Computed values

Within rev-vdW-DF2, an untwisted (0°) bilayer of MgBr2 atop HfSe2 with the stacking sequence AbC AbC (stacking listed bottom to top, anions in uppercase, layers strained to a common in-plane lattice constant) (remark: not checked against measurements) is found to have a valence band edge E_v relative to the vacuum above the top surface of -5.634 eV and an E_C − E_vac,top of -5.021 eV.
Within rev-vdW-DF2, a bilayer of BiTeCl (Te-Bi-Cl from the bottom) on BiTeCl (Cl-Bi-Te from the bottom) in AcB AcB stacking (site order: bottom to top, uppercase = anion) (remark: not checked against measurements) is found to have a valence band edge E_v relative to the vacuum above the top surface of -6.514 eV and an E_C − E_vac,top of -5.302 eV.
Within HSE06 on r²SCAN+rVV10 geometries, an α-In2Se3-like Al2Se3 homobilayer in AbBcA BaCcB registry (bottom layer tetrahedral side down, top layer tetrahedral side up) (site order: bottom to top, uppercase = anion) (remark: not checked against measurements) is found to have an E_v relative to the top-surface vacuum level (maximum at k = 0.24 × ΓM from Γ) of -5.124 eV, a contribution of layer 1 from the bottom to the valence band maximum of 56 %, a contribution of layer 2 from the bottom to the valence band maximum of 44 %, a conduction band minimum at M relative to the top vacuum level of -2.798 eV, a share of the CBM partial charge density in layer 1 from the bottom of 30 % and a share of the CBM partial charge density in layer 2 from the bottom of 70 %.
an antiparallel-stacked GaTe bilayer (GaSe structure) in AbbA/BaaB stacking (site order: bottom to top, uppercase = anion) was studied in optB86b-vdW (remark: not checked against measurements), where its valence band edge E_v relative to the vacuum above the top surface equals -5.083 eV and its E_C − E_vac,top equals -4.243 eV.
a PtSe2 monolayer on a polar CuGaP2Se6 monolayer (√3×√3/1×1 supercell, twist angle 30°, polar layer strained to match, its polarization pointing toward PtSe2, which is on its Cu side) was studied in HSE06 on r²SCAN+rVV10 geometries (remark: not checked against measurements), where its E_VBM − E_vac,above at Γ in the folded supercell BZ equals -6.104 eV, its contribution of layer 1 from the bottom to the valence band maximum equals 8 %, its contribution of layer 2 from the bottom to the valence band maximum equals 92 %, its energy of the conduction band bottom at the supercell zone center relative to the top-side vacuum equals -4.274 eV, its share of the CBM partial charge density in layer 1 from the bottom equals 89 % and its share of the CBM partial charge density in layer 2 from the bottom equals 11 %.
an anti-aligned MgBr2-on-GaSe bilayer in the AbbA BaC registry (stacking listed bottom to top, anions in uppercase, layers strained to a common in-plane lattice constant) was studied in HSE06 on r²SCAN+rVV10 geometries (remark: not checked against measurements), where its highest valence-band energy minus the top-side vacuum energy, at 0.21 of the way from the Γ point to the K point equals -6.180 eV, its contribution of layer 1 from the bottom to the valence band maximum equals 97 %, its contribution of layer 2 from the bottom to the valence band maximum equals 3 %, its zone-center conduction-band minimum (CBM) measured from the upper-surface vacuum level equals -3.390 eV, its share of the CBM partial charge density in layer 1 from the bottom equals 98 % and its share of the CBM partial charge density in layer 2 from the bottom equals 2 %.
Within optB86b-vdW, a bilayer of GaSe-type Ga2SSe (S-Ga-Ga-Se from the bottom) on PtSe2 in AbC AccA stacking (stacking listed bottom to top, anions in uppercase, layers strained to a common in-plane lattice constant) (remark: not checked against measurements) is found to have a valence band edge E_v relative to the vacuum above the top surface of -5.314 eV and an E_C − E_vac,top of -4.056 eV.
ZrSSe (S-Zr-Se upward) on HfSe2, AbC BaC stacked heterobilayer (stacking listed bottom to top, anions in uppercase, layers strained to a common in-plane lattice constant) was studied in optB86b-vdW (remark: not checked against measurements), where its valence band edge E_v relative to the vacuum above the top surface equals -5.685 eV and its E_C − E_vac,top equals -5.333 eV.